First-principles data

At the r2SCAN meta-GGA level, V_Ru-V_Al divacancy in RuAl (ruthenium aluminide) (No. 221) (remark: this method missed its lab check on diffusion in compounds; its lowest form is 2 × Ru vacancy plus Ru on Al's site; uses lower magnetic states in which it wasn't relaxed) shows a defect formation energy (effective), E_f^eff, for the on-stoichiometry crystal at 300 °C of 3.69 eV.
At the DFT (PBEsol) level, the lutetium vacancy on the Lu/Si-terminated (001) face of LuSi in the CrB structure (bulk-truncated surface) (remark: not checked against measurements; this ideal face wouldn't be stable in equilibrium) shows a 300 °C effective formation energy referred to the bulk crystal at stoichiometry of 1.06 eV.
According to RPBE, V_Ni-V_Si divacancy in NiSi (nickel monosilicide) (No. 62) (remark: the same calculation in r2SCAN missed its lab check on diffusion in compounds) has a defect formation energy (effective), E_f^eff, for the on-stoichiometry crystal at 300 °C of 2.18 eV.
According to DFT (PBEsol), complex of one Si atom on an Ru site and one Ru vacancy in Ru2Si (No. 62) (remark: the same calculation in r2SCAN missed its lab check on diffusion in compounds) has a defect formation energy (effective), E_f^eff, for the on-stoichiometry crystal at 300 °C of 2.41 eV.
According to DFT (PBEsol), complex of one Sc atom on an Al site and one Al vacancy in Al3Sc (scandium trialuminide) (No. 221) (remark: the same calculation in r2SCAN missed its lab check on diffusion in compounds) has a defect formation energy (effective), E_f^eff, for the on-stoichiometry crystal at 300 °C of 2.92 eV.
According to RPBE, the V_{Al} defect in Al2Y (No. 227) (remark: the same calculation in r2SCAN missed its lab check on diffusion in compounds) has a defect formation energy (effective), E_f^eff, for the on-stoichiometry crystal at 300 °C of 1.53 eV.
According to r2SCAN meta-GGA, V_Ir-V_Si divacancy in IrSi (iridium monosilicide) (No. 62) (remark: this method missed its lab check on diffusion in compounds; the perfect crystal would probably distort at 0 K; the crystal distorts easily, so it may depend on the cell; may not be converged with the cell's size) has a defect formation energy (effective), E_f^eff, for the on-stoichiometry crystal at 300 °C of 3.23 eV.
At the DFT (PBEsol) level, the V_{Rh} defect in RhAl (rhodium aluminide) (No. 221) (remark: the same calculation in r2SCAN missed its lab check on diffusion in compounds) shows a defect formation energy (effective), E_f^eff, for the on-stoichiometry crystal at 300 °C of 0.93 eV.